Simulation summary

With ωB97M-V//ωB97X-D3(BJ), we obtain for the gas-phase dissociation InMeEt⁺ → InEt + CH3⁺ (remark: not checked against measurements) a dissociation energy at 0 K of 5.16 eV.
Calculations on Fe(CO)3(PH3)⁺ → Fe(CO)3⁺ + PH3 (gas phase) with ωB97M-V//ωB97X-D3(BJ) (remark: not checked against measurements; far from the other functionals; a ground state's spin is unsure) yield a dissociation energy at 0 K of 1.24 eV.
Calculations on the gas-phase dissociation SnI3⁺ → SnI2⁺ (rearranged) + I with ωB97M-V//ωB97X-D3(BJ) (remark: not checked against measurements) yield a dissociation energy at 0 K of 1.96 eV.
With ωB97M-V//ωB97X-D3(BJ), we obtain for the dissociation of gas-phase TaCl4(OSiH3)⁺ into TaCl3(OSiH3)⁺ and Cl (remark: not checked against measurements) a dissociation energy at 0 K of 0.52 eV.
Calculations on the gas-phase dissociation HfBr(NMe2)2⁺ → Hf(NMe2)2⁺ + Br with ωB97M-V//ωB97X-D3(BJ) (remark: not checked against measurements) yield a dissociation energy at 0 K of 4.31 eV.
Calculations on the gas-phase dissociation TaF5(py)⁻ → TaF4(py) + F⁻ (py: pyridine) with ωB97M-V//ωB97X-D3(BJ) (remark: not checked against measurements) yield a dissociation energy at 0 K of 4.23 eV.
With ωB97M-V//ωB97X-D3(BJ), we obtain for the gas-phase dissociation BCl2(Me-amd)⁺ → BCl2⁺ + Me-amd (Me-amd: N,N'-dimethylacetamidinato) (remark: not checked against measurements) a dissociation energy at 0 K of 4.28 eV.
With ωB97M-V//ωB97X-D3(BJ), we obtain for the gas-phase dissociation EtSH⁺ → CH3CH2S + H⁺ (parent molecule: ethanethiol) (remark: not checked against measurements) a dissociation energy at 0 K of 7.95 eV.
Calculations on the gas-phase dissociation Si(OH)(OEt)2⁻ → Si(OH)(OEt) + OEt⁻ with ωB97M-V//ωB97X-D3(BJ) (remark: not checked against measurements) yield a dissociation energy at 0 K of 2.60 eV.
With ωB97M-V//ωB97X-D3(BJ), we obtain for the gas-phase dissociation CHF2CF2⁺ → CHF2⁺ + CF2 (parent molecule: 1,1,2,2-tetrafluoroethyl radical) (remark: not checked against measurements) a dissociation energy at 0 K of 2.07 eV.
With ωB97M-V//ωB97X-D3(BJ), we obtain for bond cleavage in gaseous AlHBr⁻ yielding AlH⁻ and a neutral Br atom (remark: not checked against measurements) a dissociation energy at 0 K of 4.49 eV.
With ωB97M-V//ωB97X-D3(BJ), we obtain for the gas-phase dissociation Cu(NHMe)⁻ → Cu + NHMe⁻ (remark: not checked against measurements) a dissociation energy at 0 K of 2.43 eV.
With ωB97M-V//ωB97X-D3(BJ), we obtain for the gas-phase fragmentation of GaOCl⁺ to O⁺ and neutral GaCl (remark: not checked against measurements) a dissociation energy at 0 K of 6.68 eV.